Calculated properties

With HSE06 on r2SCAN+rVV10 geometries, we obtain for a free-standing (100) film of 2 cation layers cut from cubic (Fm-3m) HfO2 (bare, held to its symmetry) (remark: this method missed its lab check; keeps its phase only while its symmetry is held; the k-mesh can miss a band edge) an ionization energy from the bulk VBM averaged over both surfaces of 9.43 eV.